- Rb₃In₂I₅ (C2/m, No. 12): r2SCAN+rVV10 average Rb Bader charge 0.82 e, average In Bader charge 0.64 e, average I Bader charge -0.75 e
- MoMnCo₂ (P4/mmm, No. 123): r2SCAN optical dielectric constant (real part, 633 nm) 13, absorptive part ε2 of the complex permittivity for 633 nm light 27
- La₃Pd₄Ag₂ (C2/m, No. 12): r2SCAN volume 23.0 Å³/atom
- Th3P4-type U₃Sb₄: r2SCAN+rVV10 average U Bader charge 1.45 e, average Sb Bader charge -1.08 e
- double perovskite Ba₂CaTeO₆: r2SCAN shifted to the HSE06 gap static refractive index n(0) 1.88, optical dielectric constant 3.54, n at 589 nm 1.91, constringence 49, absorption threshold for vertical transitions at α = 1 μm⁻¹ 5.91 eV, calculated blueshift of the absorption onset from the bandgap 0.69 eV
- Nb4Mo3Rh (Pmmm): r2SCAN K0 226 GPa
- C₅H₅N₃O (P2₁/c, No. 14): r2SCAN+rVV10 me* along b 1.0 m₀, electron m* at 3° relative to the a axis 1.5 m₀, effective mass of electrons at an angle of 3° to the normal of the ab plane 2.3 m₀
- Na₂CeVCl₈ (P2/m, No. 10): HSE06 calculated minimum direct energy gap 2.50 eV